r2SCAN gives a (001) slab of Zr-Ga-Al compound ZrGa2Al3 (about 12 Å thick (on the ordered crystal's own axes)) a workfunction of 4.1 eV. PET-OMAD-S (machine-learned potential) predicts that a neutral Ru-on-Ti antisite (Ru_Ti) (site 1 of 3) in hexagonal titanium ruthenium aluminum carbide Ti6RuAlC4 (P-6m2, no. 187) (48-atom cell, from the pure elements) has a formation enthalpy of 1.2 eV. r²SCAN+SOC gives a substitutional Pt impurity at the Si site (Pt_Si) in tetragonal ditantalum silicide (Ta2Si) (I4/mcm, no. 140) (1 in 8) a substitution energy E_sub of 0.4 eV. r2SCAN gives a neutral Ga monovacancy (V_Ga) (13-fold site) in hexagonal Ir-Ga compound IrGa2 (P-62m, no. 189) (27-atom cell) an electronic density of states near the Fermi level (within about 0.4 eV) of 0.307 states/eV per atom. LAK gives orthorhombic francium bismuth antimonide Fr9Bi2Sb (Immm, no. 71) a theoretical VBM–CBM gap of 0.0 eV. r²SCAN+D3(BJ) predicts that a substitutional Nb impurity at the Mo site (Nb_Mo) (site 2 of 3) in monoclinic WMo3S7Te (Pm, no. 6) (1 in 12) has an a-axis length of 5.572 Å, a lattice constant b of 3.229 Å, a unit-cell parameter c of 12.62 Å, a mean dopant–neighbour distance over the 6 closest atoms of 2.495 Å and a change in cell volume per atom of 0.113 %. r2SCAN gives a neutral Pt-on-Al antisite (Pt_Al) (site 2 of 3) in tetragonal Sr-Pt-Pd-Al compound Sr2Pt3PdAl4 (P-4m2, no. 115) (30-atom cell, from the pure elements) a formation enthalpy of 0.7 eV. vdW-DF-C09 predicts that a substitutional Ba impurity at the K site (Ba_K) in tetragonal KTiF2Cl2 (P4/mmm, no. 123) (1 in 4) has an electronic density of states near the Fermi level (within about 0.4 eV) of 0.383 states/eV per atom, a spin polarization near the Fermi level of 98.92 %, a total spin moment per cell of 4.998 μB and a largest local magnetic moment (spin contribution) of 1.132 μB.